r2SCAN meta-GGA run on ruthenium gallium germanide (Ru2GaGe) (space group Fm-3m) finished: bulk modulus B0 = 232 GPa
r2SCAN meta-GGA run on ordered Mg0.75Cd0.25O (space group I4/mmm) finished: bulk modulus B0 = 160 GPa
r2SCAN meta-GGA run on WP12O24 (space group P-1) finished: bulk modulus B0 = 39 GPa
r²SCAN+U run on Ca2MgFe(CO3)4 (space group P-1) finished: bulk modulus B0 = 100 GPa
r2SCAN meta-GGA run on Mg2AuI5 (space group C2/m) finished: bulk modulus B0 = 9 GPa
r²SCAN+rVV10 run on calcium yttrium fluoride (Ca3YF9) (space group Pm-3m) finished: bulk modulus B0 = 100 GPa
r²SCAN+rVV10 run on KSc2AsS2 (space group P63/mmc) finished: bulk modulus B0 = 64 GPa
r2SCAN meta-GGA run on CaPd9Hg2 (space group Fmmm) finished: bulk modulus B0 = 138 GPa
r²SCAN+rVV10 run on Cu2HgSiTe4 (space group Pnma) finished: bulk modulus B0 = 40 GPa
r²SCAN+rVV10 run on In5N4 (space group R3m) finished: bulk modulus B0 = 118 GPa
r²SCAN+rVV10 run on Ca2SnON2 (space group P-3m1) finished: bulk modulus B0 = 148 GPa
r2SCAN meta-GGA run on ordered Na0.5Li0.5AlO2 (space group P2/m) finished: bulk modulus B0 = 152 GPa
r2SCAN meta-GGA run on fcc Cu finished: bulk modulus B0 = 164 GPa [measured: bulk modulus 138 GPa (fcc)]
r2SCAN meta-GGA run on nickel telluride (Ni3Te) (space group Cmcm) finished: bulk modulus B0 = 138 GPa
r²SCAN+U run on copper nickel oxide (CuNiO2) (space group I41/amd) finished: bulk modulus B0 = 188 GPa
r2SCAN meta-GGA run on scandium zirconium nitride (Sc4ZrN4) (space group R-3m) finished: bulk modulus B0 = 162 GPa
r2SCAN meta-GGA run on tungsten molybdenum silicide (WMo4Si3) (space group I4/mcm) finished: bulk modulus B0 = 261 GPa
r2SCAN meta-GGA run on zirconium tin nitride (Zr11SnN16) (space group Pm) finished: bulk modulus B0 = 202 GPa
r2SCAN meta-GGA run on FeSi-type RuSi (space group P213) finished: bulk modulus B0 = 223 GPa
r2SCAN meta-GGA run on barium lead oxide (Ba2PbO3) (space group P213) finished: bulk modulus B0 = 43 GPa
r2SCAN meta-GGA run on hafnium tungsten carbide (Hf2WC3) (space group C2/m) finished: bulk modulus B0 = 289 GPa
r2SCAN meta-GGA run on SrB4O7 (space group Pmn21) finished: bulk modulus B0 = 160 GPa
r2SCAN meta-GGA run on strontium magnesium germanide (SrMg4Ge3) (space group P4/mmm) finished: bulk modulus B0 = 53 GPa
r2SCAN meta-GGA run on AlSi2C2N (space group Pmn21) finished: bulk modulus B0 = 221 GPa